r2SCAN+D3(BJ) predicts that SrCaAs<sub>2</sub>P<sub>4</sub> (space group P1) (remark: doubtful: it includes the strain energy of another functional's geometry) has an energy of mixing from CaAsP2 and SrAsP2 in the P-1 structure of 7.339 meV/atom.